Computed values

| compound | space group | case | theory | remark | result |
|---|---|---|---|---|---|
| monoclinic AlGaO6Tb2 | P21/c | - | HSE06 hybrid DFT | - | ε_∞ 3.89; min. optical phonon freq. (Γ point) 96 cm^-1; highest zone-centre vibrational frequency including the LO shift 717 cm^-1 |
| trigonal I6PbTi | P-3m1 | interstitial H atom | r²SCAN+rVV10, against HSE06's band edges | - | ionization energy of the deepest defect level, measured from the nearer band edge 1.21 eV; donor CTL below the CB minimum 1.21 eV; acceptor transition level relative to the valence band maximum 1.31 eV |
| trigonal Hf5Li2N8Sc2 | P-3m1 | - | r2SCAN meta-GGA | - | mean surface energy of the equilibrium morphology 0.78 J/m^2; Wulff area ratio A_{hkl}/A_total for the dominant form 64 %; flatness of the crystal's equilibrium form 4.46; Wulff shape elongation 1; sphericity of the Wulff shape 0.60; formation energy of a 5 nm nanoparticle -1.727 eV/atom |
| monoclinic Au11Cu2K3 | P21/m | (0 0 1) face | GGA-PBEsol | - | surface energy σ 0.3 J/m^2 |
| tetragonal BaPd2Si2 | P4/mmm | - | r2SCAN meta-GGA | - | ΔE_f -0.7 eV/atom |
| tetragonal Ge3Mo4Si5 | P4/nmm | compare: mixture | GGA-PBEsol | - | V_0 (PBEsol) 13.85 Å3/atom; formation energy calculated with the PBEsol functional -0.458 eV/atom |
| HfZrO4 | P21/c | - | r2SCAN meta-GGA | - | ΔE_f -3.8 eV/atom |
| Gd2Mg3Si3O12 | I41/acd | - | r2SCAN meta-GGA | the magnetic order is undecided | max. atomic moment 6.87 μB; magnetisation μ_0M 0.00 T; ferromagnetic stabilization energy relative to the lowest competing magnetic order 0.0 meV per magnetic atom |